Computed values

GGA-PBE run on monoclinic ordered In₀.₅Ga₁.₅O₃ (Cm) finished: average electron effective mass = 0.21 m_0
GGA-PBE run on tetragonal ordered Ba₀.₅Sr₀.₅TiO₃ (P4/mmm), uniaxial strain ∥ [110]: +2%, transverse dimensions constant finished: strain energy = 3.936 meV/atom, tension-positive uniaxial stress = 5.246 GPa
GGA-PBE run on MgLi2Sn (Fm-3m) finished: volume per atom = 18.6 Å3/atom
GGA-PBEsol run on tetragonal ZrNbN₂ (P4/mmm) finished: density = 7.922 g/cm^3, average nearest-neighbor distance = 2.232 Å, a-axis lattice constant = 3.156 Å, unit cell dimension c = 4.463 Å, ⟨dNN⟩ (Zr site, 6-fold coordination) = 2.232 Å
HSE run on InI, sheet, -0.5% uniaxial strain in its plane, at right angles to a shortest lattice vector finished: IP = 5.26 eV
RPBE run on RhNiAl2 (P4/mmm), -3.6% biaxial strain in the (001) plane finished: volume per atom = 13.0 Å3/atom
GGA-PBEsol run on trigonal Bi₂SbSe₃ (P-3m1) finished: DOS within ~0.2 eV of EF = 0.534 states/eV per atom
HSE run on benitoite-type barium zirconium silicate finished: calculated bandgap = 6.40 eV
GGA-PBEsol run on hexagonal LaAg₅ (P6/mmm) finished: volume per atom = 20.4 Å3/atom
CHGNet 0.3.0 (machine-learned potential) run on MgV2O4 (I41/amd), -0.5% biaxial strain in the (001) plane finished: strain energy = 0.036 meV/atom, mean in-plane normal stress in the tension-positive convention = -0.213 GPa
LDA run on 1T-titanium diselenide finished: DOS within ~0.2 eV of EF = 0.322 states/eV per atom, Fermi-surface average of vF = 4.535 10⁵ m/s
MACE-MPA-0 (machine-learned potential) run on rock-salt GaTe (Fm-3m) (remark: doubtful: it includes the strain energy of another functional's geometry) finished: total energy with respect to the P63mc structure = 143.6 meV/atom
r²SCAN run on monoclinic ordered Sn₀.₅Si₀.₅O₂ (P2₁), +3.6% strain applied along the [100] axis finished: longest Si–neighbour distance in the first coordination sphere = 1.634 Å, mean transverse strain ε_trans = -0.472 %
GGA-PBEsol run on hexagonal triiron nitride (P6₃22), under biaxial strain of +2% in the (11-20) plane (remark: doubtful) finished: strain energy = 8.482 meV/atom
GGA-PBEsol run on monoclinic ScGaO₃ (C2/m) finished: density = 4.611 g/cm^3, average nearest-neighbor distance = 1.887 Å, a-axis lattice constant = 12.79 Å, b lattice parameter = 3.161 Å, unit cell dimension c = 5.936 Å, lattice parameter β (conventional cell) = 102.4 deg
PBE+D3(BJ) run on trigonal Cd₂AsCl (P3m1) (remark: without LO-TO splitting) finished: highest-frequency Γ mode without LO–TO splitting = 206 cm-1